When neutral Se_Mo (site 2 of 2) in NbWMo2Se8 in Cm, #8 (24-atom cell, chemical potentials of the pure elements) is calculated with r2SCAN+rVV10, the formation energy is 5.10 eV. When Na_Mo in layered hexagonal MgMoN2 (1/8 substitution) is calculated with BEEF-vdW (remark: doubtful: the moment doesn't fit the electron count, so bands are partly filled on this k-mesh), the net spin moment of the cell is 0.894 μB and the largest spin moment on one atom is 0.214 μB. When K_Sr in strontium disilicide (SrSi2) in R-3m, #166 (1/8 substitution) is calculated with r²SCAN, the density of states within about 0.4 eV of the Fermi level is 0.171 states/eV per atom. We ran r²SCAN on neutral V_Zn (next to 2 S and 2 Se) in CdZn3S3Se in Pma2, #28 (supercell of 32 atoms) and found that its mean outward shift of the defect site's first shell of neighbours is -0.068 Å and its largest shift of a host atom is 0.155 Å. We ran PBEsol on a neutral As vacancy (8-fold site) in NpAs2 in P4/nmm (24-atom cell, As-rich) and found that its formation energy is 1.70 eV. We ran r²SCAN on MgYPd in Pnma and found that its volume is 21.6 Å³/atom. When Cs_Ba in Ba2CaF6 in Immm, #71 (1/8 substitution) is calculated with GAM, the net spin moment of the cell is 1 μB and the largest spin moment on one atom is 0.131 μB. When P substituting for S (site 2 of 3) in LaS2 in Pnma (1 in 32) is calculated with MACE-MPA-0 (machine-learned potential), the substitution energy is 0.45 eV. We ran LDA on a neutral Ga vacancy (site 1 of 7) in Ga7P3AsSb3 in Cm (42-atom cell, from the pure elements) (remark: doubtful: it includes the strain energy of another functional's geometry) and found that its formation energy is 1.89 eV. When a (110) slab of VWCr2 in Fm-3m, #225 (8.3 Å thick) is calculated with r²SCAN, the density of states within about 0.2 eV of the Fermi level is 0.829 states/eV per atom. We ran vdW-DF3-opt1 on Au5Ag4Zn in P4/mmm (remark: doubtful: it includes the strain energy of another functional's geometry) and found that its formation energy is -0.10 eV/atom. When RbTl2ClBr2 in Cm, #8 is calculated with r2SCAN+SOC, the theoretical band gap is 2.98 eV. We ran PBEsol+DMFT on Mo substituting for Al in FeAl in Pm-3m (1 in 16) and found that its largest lasting moment of a d shell in the paramagnet is 0.601 μB and its largest instantaneous moment of a d shell is 1.726 μB. When neutral V_Ir in IrAl5 in I4/mcm, #140 (Al-rich environment, 48 atoms per supercell) is calculated with OFR2 (remark: doubtful: it includes the strain energy of another functional's geometry), the formation energy is 1.42 eV. When Mo_Ta in HfTaSe in P4/nmm, #129 (1/8 substitution) is calculated with r2SCAN+D3(BJ), the substitution energy is -0.04 eV. When Hf5Zr3Pt2Cu2 in Cm is calculated with GAM (remark: doubtful: it includes the strain energy of another functional's geometry), the energy of mixing from Hf4PtCu and Zr4PtCu in the Cmmm structure is 1.588 meV/atom. When a (110) slab of CaIn3Bi2 in C2/c, #15 (11.2 Å thick) is calculated with PBEsol, the surface energy is 0.43 J/m2. When the (110) surface of Ti4MnCo5 in P4/mmm (6.2 Å film) is calculated with PBEsol, the density of states within about 0.2 eV of the Fermi level is 0.730 states/eV per atom, the spin polarisation near the Fermi level is -0.99 % and the largest spin moment on one atom is 3.370 μB. We ran SevenNet-l3i5+D3(BJ) (machine-learned potential) on Y2LuScO6 in P21/c, #14 and found that its shear modulus (Hill average) is 75.65 GPa, its Young's modulus (Hill average) is 196.2 GPa, its Poisson's ratio (Hill average) is 0.296, its longitudinal speed of sound in a polycrystal is 6.404 km/s, its transverse speed of sound in a polycrystal is 3.445 km/s and its elastic Debye temperature is 488.7 K. When W3Ni2Al3 in P-62m, #189 is calculated with PBEsol, the theoretical band gap is 0.00 eV. When InGaS2Se in Cmc21, #36 is calculated with PET-OMAD-S+D3(BJ) (machine-learned potential), the formation energy is -0.67 eV/atom. When a (311) slab of BaBi3 in Pm-3m, #221 (9.1 Å thick) is calculated with r²SCAN, the surface energy is 0.28 J/m2. When a (010) slab of HfMnO4 in P2/c, #13 (10.3 Å thick) is calculated with HSE06 (remark: not the ground state), the ionization potential is 8.50 eV. We ran PBEsol on double perovskite Cs2AgAuCl6 in I4/mmm, #139 and found that its formation energy is -1.15 eV/atom.